Simulation summary

ωB97M-V//ωB97X-D3(BJ) gives gaseous AsMe2(SiMe3) (name: dimethyl(trimethylsilyl)arsine) an energy change of the cation on relaxation from the neutral geometry of -0.69 eV.